orthorhombic Mg<sub>3</sub>Zr<sub>5</sub> (Cmmm, no. 65) was studied in DFT-r2SCAN, where its mean Bader charge (Mg) equals 1.27 e and its mean Bader charge (Zr) equals -0.76 e.

monoclinic I<sub>6</sub>In<sub>3</sub>NaTl<sub>2</sub> (C2/m, no. 12) was studied in r²SCAN+rVV10, where its field gradient Vzz (Na) equals -0.80 ×10²¹ V/m², its field gradient's asymmetry (Na) equals 0.25, its quadrupole coupling size (Na) equals 2.00 MHz, its highest NQR line (Na) equals 1.01 MHz, its field gradient Vzz (Tl) equals 7.99 ×10²¹ V/m² and its field gradient's asymmetry (Tl) equals 0.17.

monoclinic Au<sub>2</sub>Se<sub>3</sub>TeY<sub>6</sub> (C2/m, no. 12) was studied in r²SCAN+rVV10, where its plasma frequency equals 2.70 eV, its rms Fermi velocity equals 4.29 ×10⁵ m/s, its resistivity times mean free path equals 30.7 ×10⁻¹⁶ Ω m², its lowest plasma frequency equals 2.31 eV, its highest plasma frequency equals 3.06 eV and its resistivity times mean free path along best axis equals 24.8 ×10⁻¹⁶ Ω m².

Within r²SCAN shifted to the HSE06 gap, tetragonal F<sub>2</sub>K<sub>2</sub>O<sub>5</sub>Pa<sub>2</sub> (I4/mmm, no. 139) is found to have a refractive index at long wavelengths of 1.74, an electronic permittivity of 3.03, a refractive index at 589 nm of 1.77, a birefringence at long wavelengths of 0.080, a birefringence at 589 nm of 0.087 and a Abbe number of 36.

Within DFT-r2SCAN, hexagonal Al<sub>3</sub>Pd<sub>2</sub>Yb (P6/mmm, no. 191) is found to have a net magnetic moment of 0.00 μB/atom.

triclinic C<sub>15</sub>H<sub>9</sub>BrN<sub>2</sub>O (P-1, no. 2) was studied in r²SCAN+rVV10, where its nearest neighbours (C–H) equals 1.08 Å, its nearest neighbours (C–N) equals 1.16 Å, its nearest neighbours (C–O) equals 1.23 Å, its nearest neighbours (C–C) equals 1.35 Å and its nearest neighbours (C–Br) equals 1.90 Å.

Within DFT-r2SCAN, triclinic Nb<sub>6</sub>V<sub>2</sub>W (P-1, no. 2) is found to have a states at the Fermi level of 0.94 per eV per atom.

tetragonal Rh<sub>2</sub>Si<sub>2</sub>Sm (I4/mmm, no. 139) was studied in DFT-r2SCAN, where its interband ε2 (3 eV) equals 11 and its interband ε2 (5 eV) equals 7.0.

Within r²SCAN+U, tetragonal CuMg<sub>31</sub>O<sub>32</sub> (P4/mmm, no. 123) is found to have a mean Bader charge (Cu) of 1.18 e, a mean Bader charge (Mg) of 1.74 e and a mean Bader charge (O) of -1.73 e.

monoclinic C<sub>7</sub>H<sub>12</sub>AgNO<sub>3</sub>S (C2, no. 5) was studied in r²SCAN+rVV10, where its nearest neighbours (N–H) equals 1.02 Å, its nearest neighbours (C–H) equals 1.09 Å, its nearest neighbours (C–O) equals 1.24 Å, its nearest neighbours (C–S) equals 1.80 Å and its nearest neighbours (Ag–O) equals 2.24 Å.

monoclinic AlCuLa<sub>4</sub> (P2<sub>1</sub>/m, no. 11) was studied in DFT-r2SCAN, where its colour CIELAB (L*) equals 85, its colour CIELAB (a*) equals -2, its colour CIELAB (b*) equals 5 and its colour CIELAB (C*) equals 6.

BaAgAmS3 (C2/m) was studied in r²SCAN+rVV10, where its resistivity times mean free path along worst axis equals 578 ×10⁻¹⁶ Ω m² and its spin polarisation of current equals 100 %.